DFT results

We ran DFT-PBEsol on Ti2GaSn3 (space group Pm) and found that its density of electronic states g(E) within roughly 0.4 eV on either side of the Fermi level is 0.452 states/eV per atom.
We ran DFT-r2SCAN on a neutral indium monovacancy in In2Ru (space group P4/mmm, tetragonal) (24-atom cell) and found that its density of electronic states g(E) within roughly 0.4 eV on either side of the Fermi level is 0.515 states/eV per atom.
When Sc3YSb3Te (space group Amm2, orthorhombic) is calculated with DFT-PBEsol, the density of electronic states g(E) within roughly 0.4 eV on either side of the Fermi level is 0.338 states/eV per atom and the alloy formation enthalpy from the Cmmm parent compounds Sc4Sb3Te and Y4Sb3Te is 11.00 meV per atom.
When Ga2Zn5La (space group Immm, orthorhombic) is calculated with r2SCAN+D3(BJ)-ATM, the density of electronic states g(E) within roughly 0.4 eV on either side of the Fermi level is 0.264 states/eV per atom.
When Cu substituting for Pd (12-fold site) in Pd5HgAs (space group P4/mmm) (1 in 20) is calculated with r2SCAN+rVV10, the density of electronic states g(E) within roughly 0.4 eV on either side of the Fermi level is 0.335 states/eV per atom.
We ran r2SCAN+D3(BJ)-ATM on a vanadium substitutional on tantalum in Pd4TaMg3 (space group P4/mmm, tetragonal) (1 in 4) and found that its density of electronic states g(E) within roughly 0.4 eV on either side of the Fermi level is 0.414 states/eV per atom, its degree of spin polarisation around E_F is 1.45 %, its total magnetic moment per cell is 2.674 μ_B and its max. atomic spin moment m_s is 2.167 μ_B.
We ran r2SCAN+SOC on an oxygen substitutional on nitrogen (next to 1 In and 3 Zn) in In2Zn3Ge3N8 (space group Cmm2, orthorhombic) (1 in 16) and found that its density of electronic states g(E) within roughly 0.4 eV on either side of the Fermi level is 0.080 states/eV per atom.
We ran DFT-PBEsol on a mercury substitutional on gold in AuPt3Hf4 (space group Pm, monoclinic) (1 in 4) and found that its density of electronic states g(E) within roughly 0.4 eV on either side of the Fermi level is 0.653 states/eV per atom.
We ran LDA+SOC on a vanadium substitutional on tantalum in D022 Al3Ta (1 in 9) and found that its density of electronic states g(E) within roughly 0.4 eV on either side of the Fermi level is 0.198 states/eV per atom.
When Sc8AgGa2 (space group C2/m) is calculated with DFT-PBEsol, the density of electronic states g(E) within roughly 0.4 eV on either side of the Fermi level is 1.265 states/eV per atom.
When PbCd3S4 (space group Pm-3m, cubic) is calculated with rev-vdW-DF2, the density of electronic states g(E) within roughly 0.4 eV on either side of the Fermi level is 0.130 states/eV per atom, the ω_max(Γ) of the simulation cell is 224.0 1/cm and the alloy formation enthalpy from the Fm-3m parent compounds PbS and CdS is 49.48 meV per atom.
When Mo3Sc15N17F (space group P1, triclinic) is calculated with DFT-PBEsol, the density of electronic states g(E) within roughly 0.4 eV on either side of the Fermi level is 0.328 states/eV per atom.